Computed values

The (001) surface of SrCa2Ir in Cmcm (18.4 Å film) was studied in HSE (remark: doubtful: it includes the strain energy of another functional's geometry), where its surface energy per unit area equals 0.45 J/m2. The (0001) surface of V4Mo in R-3m (17.4 Å film) was studied in HSE12s (remark: doubtful: it includes the strain energy of another functional's geometry), where its surface energy per unit area equals 3.22 J/m2.